Calculated properties

Co2Cu2Ag3Al in P4mm
functional: BEEF-vdW
remark: doubtful: it includes the strain energy of another functional's geometry
energy of mixing from Co2Cu5Al and Co2Ag5Al in the Pmm2 structure: 55.62 meV/atom

Co2Cu4AgAl in Pmm2
functional: DFT-PBEsol
remark: doubtful: the cell and its end members may not have kept one structure
energy of mixing from Co2Cu5Al and Co2Ag5Al in the Pmm2 structure: 33.91 meV/atom